{"compound": "SeIBr", "space_group": "R3", "method": "r²SCAN+D4", "net moment [μB/atom]": 0.0}
{"compound": "KBe2H5", "space_group": "C2", "method": "HSE06", "net moment [μB/atom]": 0.0}
{"compound": "KSrRuO4", "space_group": "P4/nmm", "method": "r²SCAN+rVV10", "net moment [μB/atom]": 0.0}
{"compound": "BaSrRhH5", "space_group": "P4/nmm", "method": "r2SCAN", "net moment [μB/atom]": 0.0}
{"compound": "RbTiF4", "space_group": "Cmcm", "method": "r²SCAN+U", "volume [Å³/atom]": 17}
{"compound": "Na2GeTeO6", "space_group": "R3", "method": "r2SCAN", "energy of formation [eV/atom]": -1.7}
{"compound": "RbCuGeS3", "space_group": "P2221", "method": "HSE06", "calculated least direct gap [eV]": 2.23}
{"compound": "CaTiF6", "space_group": "Fm-3m", "method": "HSE06", "energy of formation [eV/atom]": -3.8}
{"compound": "Li2Fe2OSe3", "space_group": "Pc", "method": "r2SCAN", "calculated least direct gap [eV]": 1.19}
{"compound": "TaCoNi", "space_group": "Imma", "method": "PBE", "density [g/cm³]": 12.92, "energy above competing phases [meV/atom]": 70, "cohesive energy [eV/atom]": 6.21, "states at Fermi level [per eV per atom]": 0.90}
{"compound": "K4ThO4", "space_group": "C2/m", "method": "r2SCAN", "density [g/cm³]": 4.00, "energy above competing phases [meV/atom]": 25, "cohesive energy [eV/atom]": 4.54}
{"compound": "rutile SnO2", "space_group": "P42/mnm", "method": "r2SCAN", "net moment [μB/atom]": 0.0}